monolayer MoS$_2$, recoil ejection of S from the surface, kick 25° from the outward normal at a random open azimuth to the S atom, which has 3 S-Mo bonds to the surface and is outermost, 1.40 nm² cell at 0 K
functional: r2SCAN molecular dynamics
remark: not checked against measurements
min. recoil energy required for ejection: 6.66 eV
threshold recoil energy as a multiple of the removal energy without relaxation: 1.10

α-cristobalite SiO2(101) with 4.9 single silanols per nm², then modified (added HCl: 1.2 per nm²), recoil ejection of Cl from the surface, kick along the outward normal to the Cl atom, which has no covalent bonds to the surface and is outermost, 1.63 nm² cell at 0 K
functional: r2SCAN molecular dynamics
remark: not checked against measurements; it's an ion on the surface but leaves neutral, so this includes moving an electron
min. recoil energy required for ejection: 6.11 eV
threshold recoil energy as a multiple of the removal energy without relaxation: 1.08

initially bare Cu(100), then modified (added Cl: 3.9 per nm²), recoil ejection of Cl from the surface, kick along the outward normal to the Cl atom, which has 4 Cl-Cu bonds to the surface and is outermost, 1.01 nm² cell at 0 K
functional: r2SCAN molecular dynamics
remark: this method missed its lab check on differences between elements' cohesive energies; the fragment may still share charge with the slab where its flight was stopped
min. recoil energy required for ejection: 3.63 eV
threshold recoil energy as a multiple of the removal energy without relaxation: 1.04

(100) face of Si$_{0.5}$Ge$_{0.5}$ with a dimer reconstruction of 2×1 periodicity and one chemisorbed hydrogen per dimer atom, recoil ejection of GeH from the surface, kick along the outward normal to the group GeH as a whole, which has 2 Ge-Ge and 1 Ge-Si bonds to the surface and whose Ge lies 1.45 Å below the highest atom, 1.22 nm² cell at 0 K
functional: r2SCAN molecular dynamics
remark: not checked against measurements
min. recoil energy required for ejection: 8.51 eV
threshold recoil energy as a multiple of the removal energy without relaxation: 1.41

clean Si(100)-p(2×2) buckled-dimer surface after addition of 3.4 Cl atoms per nm², recoil ejection of Cl from the surface, kick along the outward normal to the Cl atom, which has 1 Cl-Si bond to the surface and is outermost, 1.18 nm² cell at 0 K
functional: r2SCAN molecular dynamics
remark: this method missed its lab check on differences between elements' cohesive energies
min. recoil energy required for ejection: 5.05 eV
threshold recoil energy as a multiple of the removal energy without relaxation: 1.24

bare β-Si3N4(10-10), recoil ejection of N from the surface, kick along the outward normal to the N atom, which has 2 N-Si bonds to the surface and is outermost, 1.32 nm² cell at 0 K
functional: r2SCAN molecular dynamics
remark: not checked against measurements
min. recoil energy required for ejection: 9.72 eV
threshold recoil energy as a multiple of the removal energy without relaxation: 1.23

TiN (100) (bare starting surface, added oxygen coverage 2.8 nm⁻²), recoil ejection of TiO from the surface, kick along the outward normal to the group TiO as a whole, which has 5 Ti-N bonds to the surface and whose Ti lies 1.65 Å below the highest atom, 0.71 nm² cell at 0 K
functional: r2SCAN molecular dynamics
remark: not checked against measurements; the threshold for a recoil of one of its atoms alone could be quite different
min. recoil energy required for ejection: 7.29 eV
threshold recoil energy as a multiple of the removal energy without relaxation: 0.98

fluorinated monoclinic HfO2(001), with 7.6 bridging F per nm², recoil ejection of O from the surface, kick along the outward normal to the O atom, which has 2 O-Hf bonds to the surface and lies 0.21 Å below the highest atom, 1.06 nm² cell at 0 K
functional: r2SCAN molecular dynamics
remark: not checked against measurements
min. recoil energy required for ejection: 10.4 eV
threshold recoil energy as a multiple of the removal energy without relaxation: 1.06

AlN(10-10) surface without adsorbates, recoil ejection of N from the surface, kick along the outward normal to the N atom, which has 4 N-Al bonds to the surface and lies 0.84 Å below the highest atom, 0.93 nm² cell at 0 K
functional: r2SCAN molecular dynamics
remark: not checked against measurements
min. recoil energy required for ejection: 12.2 eV
threshold recoil energy as a multiple of the removal energy without relaxation: 1.20

bare ZrN(100), recoil ejection of N from the surface, kick along the outward normal to the N atom, which has 5 N-Zr bonds to the surface and is outermost, 0.84 nm² cell at 0 K
functional: r2SCAN molecular dynamics
remark: not checked against measurements
min. recoil energy required for ejection: 9.03 eV
threshold recoil energy as a multiple of the removal energy without relaxation: 1.08